Computed values

hydroxylated monoclinic ZrO$_{2}$($\bar{1}$11) surface (4.5 bridging OH/nm²), surface O atom (bonded to 3 Zr, and to C of the adsorbate; 0.9 Å below the adsorbate-free surface's top heavy atom) beside intact adsorbed HCOOH, coverage = 0.75/nm2 / r²SCAN+rVV10 (remark: at best metastable, as a reacted form is lower; a bond of the surface opens) / shortest bond length O-Zr 2.25 Å / longest bond length O-Zr 2.51 Å / bond length O-C (to the adsorbate) 1.44 Å